## niobium oxide (NbO2) in I41/amd, No. 141
PBEsol results
lattice constant a: 4.002 Å
lattice constant c: 8.708 Å
density: 5.948 g/cm³
mean distance to the nearest neighbour: 2.001 Å
shortest distance from Nb to its first shell of neighbours: 2.001 Å
longest distance from Nb to its first shell of neighbours: 2.138 Å
observed: NbO2 (I41/a): density 5.9 g/cm³ (single crystal, 293 K)

## zirconium niobium nitride (ZrNb5N6) in R32, No. 155, at 1.5 GPa
PBEsol results
lattice constant a: 5.167 Å
lattice constant c: 16.46 Å
density: 8.371 g/cm³
mean distance to the nearest neighbour: 2.180 Å
shortest distance from Nb to its first shell of neighbours: 2.167 Å
longest distance from Nb to its first shell of neighbours: 2.207 Å

## Sn3Ge2C9 in R3m, at 1 GPa
rev-vdW-DF2 results
lattice constant a: 3.002 Å
lattice constant c: 63.93 Å
density: 6.086 g/cm³
mean distance to the nearest neighbour: 1.816 Å
shortest distance from Ge to its first shell of neighbours: 1.891 Å
longest distance from Ge to its first shell of neighbours: 1.986 Å

## MgCu4Sn intermetallic in F-43m, No. 216, at 16 GPa
PBE results
lattice constant a: 6.818 Å
density: 8.325 g/cm³
mean distance to the nearest neighbour: 2.544 Å
shortest distance from Sn to its first shell of neighbours: 2.827 Å
longest distance from Sn to its first shell of neighbours: 2.952 Å
change in volume: -11.28 %
observed: MgCu4Sn (cubic, ordered Cu2Mg (C15) type, F-43m) at ambient pressure: a = 7.044 Å (X-ray diffraction)

## SSeTi, two-dimensional (2D) nanosheet, -1.2% uniaxial strain in its plane, at right angles to a shortest lattice vector
PBEsol results
lattice constant a: 3.411 Å
lattice constant b: 5.845 Å
mean distance to the nearest neighbour: 2.430 Å
height between the outermost atoms: 3.167 Å
shortest distance from Ti to its first shell of neighbours: 2.382 Å
longest distance from Ti to its first shell of neighbours: 2.551 Å

## MnV2P2O10 in Fdd2
PBE+U results
lattice constant a: 11.44 Å
lattice constant b: 16.15 Å
lattice constant c: 7.251 Å

## Ge4OS3 in Pm
rev-vdW-DF2 results
lattice constant a: 4.426 Å
lattice constant b: 3.513 Å
lattice constant c: 10.19 Å
density: 4.225 g/cm³
mean distance to the nearest neighbour: 2.266 Å
β of the conventional cell: 92.95 °

## ordered Ta0.5Nb0.5P in Imm2, No. 44, +0.5% uniaxial strain along [010]
PBEsol results
lattice constant a: 3.302 Å
lattice constant b: 3.337 Å
lattice constant c: 11.27 Å
density: 8.977 g/cm³
mean distance to the nearest neighbour: 2.515 Å
shortest distance from P to its first shell of neighbours: 2.512 Å

## O3SiZn in Ibam, No. 72
PBE results
lattice constant a: 9.455 Å
lattice constant b: 11.01 Å
lattice constant c: 5.533 Å
density: 3.264 g/cm³
mean distance to the nearest neighbour: 1.700 Å
observed: O3SiZn (amorphous): density 3.86 g/cm³ (glass)

## AlGaAsP in Pmm2, +2.4% biaxial strain in the (010) plane
r2SCAN results
lattice constant a: 4.030 Å
lattice constant b: 3.890 Å
lattice constant c: 11.40 Å
density: 3.763 g/cm³
mean distance to the nearest neighbour: 2.422 Å
shortest distance from As to its first shell of neighbours: 2.455 Å

## barium manganese iron fluoride (Ba2MnFeF8) in P21/m, No. 11
PBE+U results
lattice constant a: 8.105 Å
lattice constant b: 5.834 Å
lattice constant c: 8.710 Å
β of the conventional cell: 105.5 °

## Li4Co3OF8 in Cm, +2% biaxial strain in the (100) plane
r2SCAN results
lattice constant a: 9.473 Å
lattice constant b: 2.877 Å
lattice constant c: 11.51 Å
density: 4.032 g/cm³
mean distance to the nearest neighbour: 2.010 Å
shortest distance from F to its first shell of neighbours: 1.946 Å

## molybdenum phosphide (Mo3P) in I-42m, No. 121
PBEsol results
lattice constant a: 9.737 Å
lattice constant c: 4.800 Å
density: 9.306 g/cm³
mean distance to the nearest neighbour: 2.452 Å
shortest distance from P to its first shell of neighbours: 2.422 Å
longest distance from P to its first shell of neighbours: 2.494 Å
observed: a = 9.794, c = 4.827 Å (α-V3S type), density 9.07 g/cm³ (α-V3S type, 298 K)

## ordered Hf0.875Zr0.125C in C2/m, No. 12, at 5 GPa
PBE results
lattice constant a: 10.36 Å
lattice constant b: 4.633 Å
lattice constant c: 9.267 Å
density: 12.00 g/cm³
mean distance to the nearest neighbour: 2.313 Å
shortest distance from Zr to its first shell of neighbours: 2.316 Å

## titanium tungsten oxide (TiWO5) in Pmn21, No. 31, +1.6% biaxial strain in the (001) plane
PBE results
lattice constant a: 3.862 Å
lattice constant b: 4.003 Å
lattice constant c: 12.50 Å
density: 5.358 g/cm³
mean distance to the nearest neighbour: 1.803 Å
shortest distance from O to its first shell of neighbours: 1.677 Å

## TiMn2 intermetallic in P63/mmc, No. 194, -1.5% uniaxial strain along [1-100]
PBEsol results
lattice constant a: 4.632 Å
lattice constant c: 7.739 Å
density: 7.202 g/cm³
mean distance to the nearest neighbour: 2.415 Å
shortest distance from Ti to its first shell of neighbours: 2.695 Å
longest distance from Ti to its first shell of neighbours: 2.894 Å
observed: unstrained TiMn2 (C14, P63/mmc): a = 4.832, c = 7.93 Å